DFT results

Q: What does r²SCAN give for a Ga atom (bonded to 4 O; 2.52 Å from the defect) at an O vacancy holding two H (charge 0; as two H on metals; the missing O was bonded to 1 In and 2 Ga; nearest metals Ga at 1.6 Å, In at 2.2 Å, Ga at 2.5 Å, Zn at 2.9 Å and Ga at 3.6 Å) in amorphous InGaZnO4 with a low mass density of 5.53 g cm⁻³ (remark: not checked against measurements; a learned potential made the glass; with the core hole its sign may differ)?
A: The ΔEB(Ga 1s, initial state) with respect to the pristine-film Ga average is 0.25 eV and the defect-induced initial-state shift in the Ga 1s binding energy of the same atom is 0.32 eV.

Q: What does ωB97M-V//ωB97X-D3(BJ) give for the gas-phase dissociative ionization e⁻ + GeF4(OH2) → GeF3(OH2) + F⁺ + 2 e⁻ (remark: not checked against measurements)?
A: The thermochemical threshold at 0 K is 22.57 eV.

Q: What does HSE06 give for a Tc_Si center in 4H-carborundum (lowest formation energy configuration for each q) (remark: its two charges lie on unlike sites or axes; not checked against measurements)?
A: The charge-state transition level (0/-) referenced to the VBM is 2.38 eV, the rate of change with pressure of ET − EV for the (0/-1) level is 5 meV/GPa and the pressure coefficient of the energy separation from the (0/-1) level up to the CBM is -2 meV/GPa.

Q: What does HSE06 on r2SCAN+rVV10 geometries give for magnesium and silicon co-doped GaN, hexagonal BN-like polymorph with planarity enforced, 25% and 25% of cation sites respectively (cell and ions relaxed to zero stress, single Ga24Mg12Si12N48 SQS cell) (remark: not checked against measurements)?
A: The energy above the wurtzite phase is 410.0 meV per formula unit.

Q: What does PBEsol + dilute-defect thermodynamics give for tetragonal ditantalum silicide (Ta2Si) (space group I4/mcm, tetragonal) (off-stoichiometric, +0.2 at.% Si) (remark: the same calculation in r2SCAN missed its lab check on diffusion in compounds; a lower path may exist)?
A: The Q_eff for basal-plane diffusion via Si vacancies at 300 °C, E_f + Em is 10.93 eV, the effective activation energy for diffusion in the basal plane via the Si antisite-vacancy pair at 300 °C (formation + migration) is 4.98 eV, the effective activation energy for diffusion in the basal plane via the Ta antisite-vacancy pair at 300 °C (formation + migration) is 15.36 eV and the basal-plane apparent activation energy for diffusion by the Si interstitial mechanism at 300 °C, formation plus migration is 5.62 eV.

Q: What does transition-state theory on optB88-vdW//r2SCAN+rVV10 give for the reaction Ru(EtCp)2 → C14H17Ru* + H* (by C-H scission; Ru(EtCp)2 = bis(ethylcyclopentadienyl)ruthenium) at a full inhibitor layer of 1,3-dimethylimidazol-2-ylidene (bound by IMe → C5H7N2* + ½ H2; 3.4 per nm²), less one molecule per cell, on bare copper(111) (1.48 nm² slab cell, gas phase at 10 Pa) (remark: not checked against measurements; an unconfirmed saddle; assumes that the H is carried off; with estimated vibrations)?
A: The log₁₀ of the net reaction rate per surface site (s⁻¹) at 150 °C, side reactions ignored is -9.4, the log₁₀ of the net reaction rate per surface site (s⁻¹) at 250 °C, side reactions ignored is -7.7 and the log₁₀ of the net reaction rate per surface site (s⁻¹) at 350 °C, side reactions ignored is -6.5.

Q: What does rev-vdW-DF2 give for the reaction Ru(Me-amd)2(CO)* → Ru(Me-amd)2* + CO* on Ru/Si-terminated CsCl-type RuSi(110) (Me-amd: N,N'-dimethylacetamidinate) (remark: this method puts whole depositions too far uphill)?
A: The reaction energy E_rxn, non-interacting separate adsorbates is -0.24 eV.

Task: estimate the transition-state theory on r2SCAN+rVV10 result for the reaction [C6H6N]* + HfCp2Me2 → Me* + [C6H6N]Hf(C5H5)2Me (HfCp2Me2 = bis(cyclopentadienyl)dimethylhafnium) at a full inhibitor layer of aniline (bound by aniline + OH* → C6H6N* + H2O; 4.2 per nm²) on amorphous HfO2 surface with an OH density of 6.7 nm⁻² (1.19 nm² slab cell, gas phase at 10 Pa) (remark: not checked against measurements; one patch of a glass that a learned potential made; with estimated vibrations).
Answer: log₁₀ of the net reaction rate per surface site (s⁻¹) at 150 °C, side reactions ignored -23.9, log₁₀ of the net reaction rate per surface site (s⁻¹) at 250 °C, side reactions ignored -19.8 and log₁₀ of the net reaction rate per surface site (s⁻¹) at 350 °C, side reactions ignored -17.0

Task: estimate the harmonic transition-state theory on r2SCAN+rVV10//rev-vdW-DF2 result for the reaction (EtCp)* → cyclo[C(CHCH3)CHCHCHCH]* + H* on Si-terminated CoSi2(111) (remark: the same calculation in rev-vdW-DF2 missed its lab check on barriers; the barrier may be too low, as DFT didn't follow the whole path).
Answer: log10 of the forward rate coefficient in s⁻¹ at 200 °C 4.1, log10 of the forward rate coefficient in s⁻¹ at 300 °C 5.6, log10 of the forward rate coefficient in s⁻¹ at 400 °C 6.6 and log10 of the reverse rate constant in s⁻¹ at 300 °C, per site at unit coverages 3.5

Task: estimate the PBE0-D3(BJ)/SMD//B3LYP-D4 result for Al–O bond cleavage in the aluminum silicate cluster model Al(OH)2(H2O)–OSi(OH)3 by aqueous H2O2 with the reagent's O–O bond left intact (3 additional explicit waters, etchant concentration 1 mol/L, via initial coordination of the entering group to the metal) (remark: this method missed its lab check; the metal has fewer neighbors than in many solids, so may react far more easily than its film; the metal may hold too few waters; ωB97M-V's barriers on metals are below measured ones; forms with a further bridge, which can be much lower, were left out).
Answer: largest free energy barrier at 25 °C measured from the reactants or any preceding minimum 65.8 kJ mol⁻¹ and lg(k/s⁻¹) per bond from Eyring theory at 25 °C and c(etchant) = 1 mol/L 1.3

Task: estimate the transition-state theory on HSE06-D3(BJ)//r2SCAN+rVV10 with a ωB97M-V cluster correction result for the reaction SiHCl3(g) → SiCl3* + H* (dissociative adsorption) at the two atoms of the upper terrace's last dimer (bare Si and bare Si) on otherwise H-passivated Si(001)-2×1 surface with rebonded SB steps (4.73 nm² slab cell) (remark: r2SCAN+rVV10 missed its lab check on barriers).
Answer: log10 r (r in s⁻¹ per free site), from the gas phase at 1 Torr and 400 °C 0.7, log10 r (r in s⁻¹ per free site), from the gas phase at 1 Torr and 600 °C 0.8, log10 r (r in s⁻¹ per free site), from the gas phase at 1 Torr and 800 °C 1.0 and log10 r (r in s⁻¹ per free site), from the gas phase at 1 Torr and 1000 °C 1.1

Task: estimate the LAK on r2SCAN geometries result for a Zn atom (bonded to 5 O; to 4 O without the defect; 2.46 Å from the defect) at interstitial H (charge -1; as a hydroxyl; nearest metals Zn at 2.5 Å, Ga at 2.5 Å, In at 2.6 Å, Zn at 2.6 Å and Zn at 2.9 Å) in amorphous indium gallium zinc oxide with an atomic ratio of In:Ga:Zn = 1:3:6 (remark: such values missed their lab check; a learned potential made the glass; metals trap two of the electrons, and in HSE06 such forms are almost never as stable as charge +1; includes a lasting rearrangement of the glass).
Answer: ⁶⁷Zn quadrupolar coupling constant C_Q -8.1 MHz